r2SCAN+rVV10//rev-vdW-DF2 predicts that Mo((CH3)3CN)2Cl2 adsorbed on Mo(110) precovered with 24.0 B per nm² (supercell area of 1.75 nm²) (remark: the same calculation in rev-vdW-DF2 missed its lab check on clean surfaces; an adsorbed state may be short-lived; it may split as it lands; the search may have missed a lower arrangement of the layer; the clean surface was searched harder than the layer) has a change in adsorption energy from the clean surface (positive if weaker) of 2.52 eV.
optB88-vdW//rev-vdW-DF2 predicts that Ru(CH<sub>2</sub>CHCHCH<sub>2</sub>) on the (10-15) surface of ruthenium precovered with 8.9 oxygen atoms per nm² (supercell area of 1.35 nm²) (remark: the same calculation in rev-vdW-DF2 missed its lab check on clean surfaces; the layer rearranges into a higher form than its reference, and a lower one may exist; the search may have missed a lower arrangement of the layer; it binds differently on the clean surface) has a change in adsorption energy from the clean surface (positive if weaker) of 1.23 eV.
optB88-vdW//rev-vdW-DF2 gives CH3CHOH adsorbed on Ir(111) precovered with 1.9 (Cp) per nm² (1.61 nm² cell) (remark: the same calculation in rev-vdW-DF2 missed its lab check on clean surfaces; the layer has a lower arrangement that the search missed; the clean surface's cell may differ in width) a change in adsorption energy from the clean surface (positive if weaker) of 0.11 eV.
optB88-vdW//rev-vdW-DF2 predicts that atomic H adsorbed on Co/Si-terminated CoSi(100) precovered with 3.2 Me-amd per nm² (1.56 nm² cell, Me-amd: N,N'-dimethylacetamidinate) (remark: the same calculation in rev-vdW-DF2 missed its lab check on clean surfaces; the layer rearranges into a lower form than its reference; the clean surface's cell may differ in width) has a change in adsorption energy from the clean surface (positive if weaker) of -0.16 eV.
rev-vdW-DF2 predicts that Al(CH<sub>3</sub>)<sub>2</sub> adsorbed on aluminum-terminated Al<sub>3</sub>Ti(110) after deposition of 17.1 at./nm² of aluminum (supercell area of 1.4 nm²) (remark: this method missed its lab check on clean surfaces; an adsorbed state may be short-lived) has a change in adsorption energy from the clean surface (positive if weaker) of 0.28 eV.
rev-vdW-DF2 gives Al(CH3)3 adsorbed on Al-terminated γ-TiAl(110) precovered with 3.7 CH3CH(CH3)O per nm² (1.37 nm² cell) (remark: this method missed its lab check on clean surfaces; an adsorbed state may be short-lived; it may split as it lands; the search may have missed a lower arrangement of the layer; it binds differently on the clean surface) a change in adsorption energy from the clean surface (positive if weaker) of 0.61 eV.
rev-vdW-DF2 predicts that CH<sub>2</sub>CH<sub>2</sub>OH(ads) on Rh(111) with an initial acetylacetonate coverage of 1.9 per nm² (1.57 nm² cell, acac: acetylacetonate) (remark: this method missed its lab check on clean surfaces; the clean surface's cell may differ in width) has a change in adsorption energy from the clean surface (positive if weaker) of -0.24 eV.
RPBE//rev-vdW-DF2 predicts that SiH<sub>2</sub>I<sub>2</sub> adsorbed on Si-terminated PtSi(011) (axes b < a < c) precovered with 5.1 F per nm² (supercell area of 1.58 nm²) (remark: the same calculation in rev-vdW-DF2 missed its lab check on clean surfaces; it may split as it lands; it binds differently on the clean surface) has a change in adsorption energy from the clean surface (positive if weaker) of 0.15 eV.
r2SCAN+rVV10//rev-vdW-DF2 gives NbI<sub>5</sub> on Si-terminated NbSi<sub>2</sub>(10-12) with 5.2 I atoms per nm² preadsorbed (supercell area of 1.53 nm²) (remark: the same calculation in rev-vdW-DF2 missed its lab check on clean surfaces; it may split as it lands; an adsorbed state may be short-lived; it binds differently on the clean surface) a change in adsorption energy from the clean surface (positive if weaker) of 2.37 eV.
rev-vdW-DF2 predicts that HI adsorbed on Si-terminated IrSi(011) (axes b < a < c) precovered with 8.9 I per nm² (supercell area of 1.57 nm²) (remark: this method missed its lab check on clean surfaces; an adsorbed state may be short-lived; it binds differently on the clean surface) has a change in adsorption energy from the clean surface (positive if weaker) of 0.11 eV.
r2SCAN+rVV10//rev-vdW-DF2 gives SiH<sub>2</sub>I<sub>2</sub> adsorbed on Ni-terminated δ-Ni<sub>2</sub>Si(100) (axes b < a < c) precovered with 5.7 I per nm² (supercell area of 1.05 nm²) (remark: the same calculation in rev-vdW-DF2 missed its lab check on clean surfaces; an adsorbed state may be short-lived; an adsorbate has partly split; it may split as it lands) a change in adsorption energy from the clean surface (positive if weaker) of 1.71 eV.
r2SCAN+rVV10//rev-vdW-DF2 predicts that SiH<sub>3</sub>SiH<sub>2</sub>SiH<sub>2</sub>/(CH<sub>3</sub>)<sub>3</sub>CN-covered tetragonal MoSi<sub>2</sub>(112) (Si-terminated, 2.4 (CH<sub>3</sub>)<sub>3</sub>CN/nm²) (supercell area of 1.65 nm²) (remark: the same calculation in rev-vdW-DF2 missed its lab check on clean surfaces; the clean surface's cell may differ in width) has a change in adsorption energy from the clean surface (positive if weaker) of 0.59 eV.